When orthorhombic Sn2PbZnSeTe3 (Amm2, #38) is calculated with r2SCAN+rVV10 (remark: doubtful: it includes the strain energy of another functional's geometry), the enthalpy of mixing ΔH_mix from the Amm2 end members Pb3ZnSeTe3 and Sn3ZnSeTe3 is -4.617 meV/atom.